compound  case  functional  remark  result
Mo(110)-(2×1) with 0.5 ML of O in threefold hollow sites  C atom (in C6H18HfN3; bonded to 3 H and N; one of 6 alike) of reacted Hf(NMe2)4 (split into C6H18HfN3 (on Mo and O) and C2H6N (on Mo)), surface concentration Γ = 0.89 nm⁻²  PBEsol ΔSCF on r2SCAN+rVV10 geometries  its lab check passed, but had no case like this; other products may be lower  core-level C 1s binding energy (from the Fermi level, calibrated to one measured line) 285.20 eV
180° domain wall on the (11-20) plane in wurtzite BN  {11-20} inversion domain boundary, biaxially strained by -2% in the plane normal to [0001]  PBEsol  not checked against measurements  wall energy 1033.2 mJ/m²; barrier for the whole wall to move one step 994.6 mJ/m²; change in polarization across the wall 441.7 μC/cm²